Task: estimate the r2SCAN result for the 119Sn Mössbauer effect in Sn$_{2}$Au$_{4}$MgLa [R-3m].
Answer: Sn Mössbauer shift δ (w.r.t. CaSnO$_{3}$ or SnO$_{2}$) 1.98 mm/s, nuclear quadrupole splitting of Sn -0.20 mm/s, electric field gradient V$_{zz}$ at Sn 2.38 ×10²¹ V/m² and Sn quadrupolar asymmetry parameter η$_{Q}$ 0.00

Q: What does r2SCAN give for USr$_{3}$O$_{6}$ [P2$_{1}$/c]?
A: The elastic constant C$_{46}$ is -5.3 GPa.

Q: What does r2SCAN give for LiCs$_{2}$AsO$_{4}$ [Cmc2$_{1}$]?
A: The conduction-band density-of-states effective mass is 0.44 m₀, the effective density of states for electrons at room temperature is 7.4e+18 cm⁻³, the energy of the next conduction band above the lowest one is 1.41 eV, the m$_{h}$ is 7.7 m₀, the hole DOS mass m$_{dh}$ is 12 m₀ and the hole effective density of states (Nv) at room temperature is 1e+21 cm⁻³.

Task: estimate the r2SCAN result for alpha-alane (AlH$_{3}$).
Answer: average net Bader charge per Al atom 2.38 e and average net Bader charge per H atom -0.79 e

Task: estimate the r²SCAN+rVV10 result for CeNa$_{2}$Rb$_{2}$S$_{4}$ [C2/m].
Answer: first-neighbor distance r(Na–S) 2.63 Å, first-neighbor distance r(Ce–S) 2.75 Å and first-neighbor distance r(Rb–S) 3.32 Å

Q: What does r²SCAN+rVV10 shifted to the HSE06 gap give for InAuS$_{2}$ [I-42m]?
A: The lowest photon energy with direct absorption coefficient α$_{dir}$ ≥ 1 μm⁻¹ is 3.36 eV, the theoretical absorption onset relative to the band gap is 0.52 eV, the lowest photon energy with direct absorption coefficient α$_{dir}$ ≥ 10 μm⁻¹ is 3.64 eV, the absorption coefficient at 589 nm from direct transitions is 0.00 per μm and the photovoltaic efficiency limit of a 0.5 μm film from direct optical transitions is 1.6 %.

Q: What does r2SCAN give for ZnSrOSe [Cmc2$_{1}$]?
A: The ΔE$_{hull}$ is 21 meV per atom, the atomisation energy per atom is 4.14 eV per atom and the crystallographic density D$_{x}$ is 4.90 g cm⁻³.

Q: What does r2SCAN give for ScZr2NiCu2Ga3 [Amm2]?
A: The number of electrons in occupied 3d states per Cu atom is 9.6, the DOS-weighted average of E − E$_{F}$ over occupied Cu 3d states is -3.55 eV, the number of electrons in occupied 4s states per Ga atom is 1.2, the DOS-weighted average of E − E$_{F}$ over occupied Ga 4s states is -6.79 eV, the number of electrons in occupied 4p states per Ga atom is 2.6 and the DOS-weighted average of E − E$_{F}$ over occupied Ga 4p states is -2.87 eV.

Q: What does r2SCAN give for Ir$_{5}$RuHf$_{6}$ [P2/m]?
A: The mean atomic volume is 17.3 Å³/atom.

Task: estimate the r2SCAN result for MnP-type PtGe.
Answer: reflection dip wavelength λ$_{dip}$ 620 nm and R$_{min}$ at the reflectivity dip 48 %

Q: What does r2SCAN give for Mg2ZrZn6 [P6/mmm]?
A: The first-neighbor distance r(Zn–Zn) is 2.52 Å, the first-neighbor distance r(Mg–Zn) is 2.94 Å and the first-neighbor distance r(Zr–Zn) is 2.95 Å.

Q: What does r2SCAN give for Pt$_{2}$ZrSc [Amm2]?
A: The partial DOS of Sc 3d states at E$_{F}$ per eV and Sc atom is 0.67, the partial DOS of Zr 4d states at E$_{F}$ per eV and Zr atom is 0.81 and the partial DOS of Pt 5d states at E$_{F}$ per eV and Pt atom is 0.12.

Q: What does r²SCAN+U+rVV10 give for MnZn$_{2}$RbCl$_{8}$ [P-1]?
A: The m(Mn) is 3.86 μ_B.

Task: estimate the r²SCAN+rVV10 result for InAuTe$_{2}$ [P-4m2].
Answer: N(E$_{F}$) with SOC 0.005 per eV per atom

Task: estimate the r²SCAN+U shifted to the HSE06 gap result for V$_{3}$Sc$_{2}$O$_{8}$ [P-1].
Answer: long-wavelength index of refraction 2.37, ion-clamped dielectric constant 5.59, RI at 589 nm 3.22, Δn (long-wavelength limit) 0.430, double refraction for 589 nm light 2.075 and lowest photon energy with direct absorption coefficient α$_{dir}$ ≥ 1 μm⁻¹ 2.02 eV

Task: estimate the r2SCAN result for In$_{8}$Sc [I4/mmm] (remark: elastically unstable).
Answer: elastic constant C$_{11}$ 14.3 GPa, elastic constant C$_{12}$ 87.9 GPa, elastic constant C$_{13}$ 45.9 GPa, elastic constant C$_{33}$ 57.3 GPa, elastic constant C$_{44}$ -12.7 GPa and elastic constant C$_{66}$ -5.4 GPa

Task: estimate the r2SCAN result for Ag$_{3}$PdTi$_{8}$ [P4/mmm].
Answer: unscreened Drude plasma energy 3.39 eV, minimum Drude plasma frequency over polarization directions 3.31 eV, lowest bulk plasmon energy 11.60 eV, localized surface plasmon resonance quality factor −ε$_{1}$/ε$_{2}$ at 633 nm 0.04, solar-weighted absorptance of an optically thick sample 40 % and daylight transmittance of a 10 nm film 16 %

Q: What does r2SCAN give for ZrVAl [P4mm]?
A: The net magnetization is 0.054 T and the spin polarisation at the Fermi level is 24 %.

Task: estimate the r²SCAN+rVV10 result for NH$_{4}$BeCl$_{3}$ [P1].
Answer: number of electrons in occupied 2p states per N atom 4.2, centroid of the occupied N 2p PDOS (E$_{VBM}$ = 0) -7.48 eV, number of electrons in occupied 1s states per H atom 0.5, centroid of the occupied H 1s PDOS (E$_{VBM}$ = 0) -7.47 eV, number of electrons in occupied 3p states per Cl atom 5.4 and centroid of the occupied Cl 3p PDOS (E$_{VBM}$ = 0) -1.51 eV

Q: What does r2SCAN give for Zn$_{2}$Cd$_{2}$NaP$_{3}$ [R-3m]?
A: The m$_{e}$* in the ab plane is 0.42 m₀ and the electron mass parallel to the c-axis is 0.22 m₀.

Task: estimate the r2SCAN result for BeNb$_{2}$B [Amm2].
Answer: average net Bader charge per Nb atom 0.82 e, average net Bader charge per Be atom 0.60 e and average net Bader charge per B atom -2.24 e

Task: estimate the r²SCAN+rVV10 shifted to the HSE06 gap result for C$_{4}$H$_{12}$AlLi [P2$_{1}$/c].
Answer: lowest photon energy with direct absorption coefficient α$_{dir}$ ≥ 1 μm⁻¹ 5.90 eV, theoretical absorption onset relative to the band gap 0.04 eV, lowest photon energy with direct absorption coefficient α$_{dir}$ ≥ 10 μm⁻¹ 7.06 eV, absorption coefficient at 589 nm from direct transitions 0.00 per μm and photovoltaic efficiency limit of a 0.5 μm film from direct optical transitions 0.0 %

Task: estimate the r2SCAN result for InMnY$_{3}$S$_{7}$ [P6$_{3}$].
Answer: number of electrons in occupied 4d states per Y atom 1.7, number of electrons in occupied 3d states per Mn atom 5.3, centroid of the occupied Mn 3d PDOS (E$_{VBM}$ = 0) -2.67 eV, number of electrons in occupied 5s states per In atom 0.9, centroid of the occupied In 5s PDOS (E$_{VBM}$ = 0) -6.89 eV and number of electrons in occupied 5p states per In atom 1.6

Task: estimate the r2SCAN result for GaIrNiV [I-4m2].
Answer: unscreened Drude plasma energy 2.91 eV, minimum Drude plasma frequency over polarization directions 2.29 eV, lowest bulk plasmon energy 16.96 eV, solar-weighted absorptance of an optically thick sample 43 %, daylight transmittance of a 10 nm film 14 % and width of the hyperbolic frequency range 0.00 eV

Task: estimate the r2SCAN result for CuPt$_{3}$As$_{8}$ [R-3].
Answer: absorption cross section per unit volume of a small sphere in water from 400 to 700 nm 8.7 μm²/μm³ and absorption cross section per unit volume of a small sphere in water from 700 to 1350 nm 3.0 μm²/μm³

Q: What does r²SCAN+rVV10 give for CoTeSe [P3m1]?
A: The lightness (L*) is 78, the redness (a*) is -2, the CIELAB b* is 2 and the CIELAB chroma is 3.

Q: What does r2SCAN give for Y2Pd6Ge [P-3m1]?
A: The number of electrons in occupied 4p states per Ge atom is 2.8 and the DOS-weighted average of E − E$_{F}$ over occupied Ge 4p states is -4.27 eV.

Q: What does r2SCAN give for Ag$_{5}$SbO$_{5}$ [C2/m]?
A: The energy separation between the two highest valence bands is 0.00 eV.

Q: What does r²SCAN+rVV10 give for Rb$_{6}$HCl$_{2}$F$_{3}$ [C2/m]?
A: The number of electrons in occupied 2p states per F atom is 5.8 and the centroid of the occupied F 2p PDOS (E$_{VBM}$ = 0) is -3.14 eV.

Task: estimate the r2SCAN result for TaMn4Pt15 [P4/mmm].
Answer: net magnetization 0.73 T and spin polarisation at the Fermi level 18 %

Task: estimate the r2SCAN result for Zr$_{4}$HfSc$_{3}$ [Pmn2$_{1}$].
Answer: first-neighbor distance r(Hf–Zr) 3.15 Å, first-neighbor distance r(Zr–Zr) 3.15 Å, first-neighbor distance r(Sc–Zr) 3.16 Å and first-neighbor distance r(Sc–Sc) 3.17 Å

Q: What does r2SCAN give for CrPd12Cu6 [R-3]?
A: The DOS at the Fermi level is 1.03 per eV per atom.